Formula, Functional, Shortest distance across the interface [Å], Interface dipole potential step ΔV [eV]
hexagonal Tc(101̄1)/tetragonal Ga₂Te₅(101), r2SCAN+rVV10, 2.55, -0.132
"Pm-3m LaPd3(100) on F-43m CdSe(110), fit 2", r2SCAN+rVV10, 2.53, 0.0502
P63/mmc Mg(10-10) on P63/m Ba4Ta2O9(0001), r2SCAN+rVV10, 3.73, 0.640
tetragonal Fe₂B(001)/tetragonal Cu₂ZnGeS₄(001), r2SCAN+rVV10, 1.91, 0.580
"cubic BaMoO₃(100)/cubic Si(100), fit 3", r2SCAN+rVV10, 1.69, -1.30
P63/mmc Be(0001) on I-42d CuGaS2(101), r2SCAN+rVV10, 2.09, 0.784
cubic Ta(110)/monoclinic GdTaO₄(010), r2SCAN+rVV10, 2.01, 0.878
hexagonal Ru(0001)/orthorhombic Rb₂PtS₂(011), r2SCAN+rVV10, 2.37, 3.86
cubic ScNi₂(100)/hexagonal InGaO₃(101̄2), r2SCAN+rVV10, 1.96, -2.16
orthorhombic NiGe(001)/cubic CdTe(100), r2SCAN+rVV10, 2.46, -1.02
Fm-3m ScSb(100) on P63/mmc AgAlO2(10-10), r2SCAN+rVV10, 2.06, 0.362
cubic Pd(111)/monoclinic CaGa₄O₇(100), r2SCAN+rVV10, 2.06, -0.459